Simulation summary

α-cristobalite SiO2(101) with 4.9 single silanols per nm², Zr atom (in C6H18N3O3Zr; bonded to 3 N, and to 2 O of the surface) of the adsorbed product of the step O-Zr(NMe2)3* + O3 → O-Zr(NMe2)2(NMeCH2-OOOH)* (earlier: Zr(NMe2)4 binds at O-H and loses NMe2 as HNMe2), coverage 0.61 per nm² by HSE06 ΔSCF on r2SCAN+rVV10 geometries (remark: not checked against measurements; the product may have lower forms; less sure for a transition metal in a compound) → core-level Zr 3d5/2 binding-energy shift (relative to Zr bonded to 4 N in gaseous Zr(NMe2)4) 1.25 eV